The reaction As-As + HF → As-F + H-As of one molecule with one As-As bond in As2Se3 in the amorphous state (at one 2.57 Å bond picked for a low transition state, with the attacked As bonded to 2 Se and 1 As, and the leaving As to 2 Se and 1 As at angles of 93° and 104° to the bond, with the molecule beside it, before it reacts) was studied in r2SCAN+rVV10 (remark: a learned potential made the glass), where its As(attacked)–As(leaving) distance equals 2.56 angstrom, its distance between the attacked As and the F of the molecule equals 5.64 angstrom, its distance of the transferred hydrogen atom from the molecule's fluorine atom equals 0.96 angstrom and its As(leaving)–H(transferred) distance equals 6.17 angstrom.